Cu3Al (I4/mmm) / PBEsol / G-modulus 44 GPa / Young's modulus (Y) 121 GPa [expt.: Cu3Al (bcc, Im-3m): Young's modulus 81.4 GPa (polycrystal, 873 K)]
Cu2In4Se7 (C2) / r2SCAN+rVV10 / G-modulus 20 GPa / Young's modulus (Y) 52 GPa
PbLuMn2Te8 (Amm2) / r2SCAN+rVV10 / G-modulus 11 GPa / Young's modulus (Y) 30 GPa
SnGeAs2 (R3m) / r2SCAN+rVV10 / G-modulus 22 GPa / Young's modulus (Y) 54 GPa
C1 S2 Ta2 (R$\bar{3}$m) / LDA / G-modulus 53 GPa / Young's modulus (Y) 130 GPa
strontium nickel phosphide SrNi$_{4}$P$_{12}$ (Im$\bar{3}$) / r2SCAN / G-modulus 89 GPa / Young's modulus (Y) 215 GPa
barium ruthenium hydride Ba$_{2}$RuH$_{6}$ (Fm$\bar{3}$m) / r2SCAN / G-modulus 23 GPa / Young's modulus (Y) 58 GPa
Ga13O6Se9 (C2) / r2SCAN / G-modulus 16 GPa / Young's modulus (Y) 40 GPa
Ba3P (P-31m) / r2SCAN+rVV10 / G-modulus 4 GPa / Young's modulus (Y) 10 GPa
Al6 O12 Te1 (R$\bar{3}$) / r2SCAN / G-modulus 167 GPa / Young's modulus (Y) 409 GPa
NbVO4 (C2/m) / r2SCAN+U / G-modulus 62 GPa / Young's modulus (Y) 167 GPa
Ir4ZnAl3 (Im-3m) / r2SCAN / G-modulus 135 GPa / Young's modulus (Y) 344 GPa
Ge1 Na1 Te2 (P2/c) / r2SCAN+rVV10 / G-modulus 12 GPa / Young's modulus (Y) 31 GPa
K2BiIrO6 (Fm-3m) / r2SCAN / G-modulus 54 GPa / Young's modulus (Y) 137 GPa
C3 Hf4 N1 (Pm$\bar{3}$m) / r2SCAN / G-modulus 207 GPa / Young's modulus (Y) 489 GPa
Ge1 N2 Zn1 (P$\bar{4}$m2) / r2SCAN / G-modulus 104 GPa / Young's modulus (Y) 264 GPa
Ca5MgZn8O2N8 (R-3m) / r2SCAN / G-modulus 86 GPa / Young's modulus (Y) 212 GPa
Ge4 La3 N11 Si2 (P4bm) / r2SCAN / G-modulus 82 GPa / Young's modulus (Y) 203 GPa
Ag1 Cu1 Si1 Te3 (Cc) / r2SCAN / G-modulus 21 GPa / Young's modulus (Y) 55 GPa
antifluorite Be$_{2}$Si / r2SCAN / G-modulus 58 GPa / Young's modulus (Y) 147 GPa
Au3 H1 P4 Si4 (P3m1) / r2SCAN / G-modulus 29 GPa / Young's modulus (Y) 75 GPa
β-In$_{2}$S$_{3}$ / r2SCAN / G-modulus 22 GPa / Young's modulus (Y) 59 GPa
tantalum iridium silicide Ta$_{4}$IrSi$_{3}$ (I4/mcm) / PBEsol / G-modulus 95 GPa / Young's modulus (Y) 250 GPa
Ti-Ru-Ga compound TiRu$_{6}$Ga$_{5}$ (Cmmm) / r2SCAN / G-modulus 106 GPa / Young's modulus (Y) 275 GPa
C2 Li1 Si1 (I$\bar{4}$m2) / r2SCAN / G-modulus 37 GPa / Young's modulus (Y) 96 GPa
Hf2 K1 S6 Sb1 (C2/m) / r2SCAN+rVV10 / G-modulus 19 GPa / Young's modulus (Y) 46 GPa
Cl1 O1 Sb1 (P2$_{1}$/c) / r2SCAN+rVV10 / G-modulus 14 GPa / Young's modulus (Y) 36 GPa
Mg-Ni-Cd-Sn compound MgNi$_{4}$Cd$_{2}$Sn (P4/mmm) / PBEsol / G-modulus 40 GPa / Young's modulus (Y) 109 GPa
ZnBe3Te4 (P-43m) / r2SCAN / G-modulus 37 GPa / Young's modulus (Y) 90 GPa
As1 O5 Ti1 Tl1 (Pna2$_{1}$) / r2SCAN+U / G-modulus 42 GPa / Young's modulus (Y) 106 GPa
MnPd2 (Pnma) / r2SCAN / G-modulus 61 GPa / Young's modulus (Y) 161 GPa
barium zinc molybdenum fluoride BaZnMoF$_{7}$ (P2$_{1}$/c) / r2SCAN+U / G-modulus 24 GPa / Young's modulus (Y) 63 GPa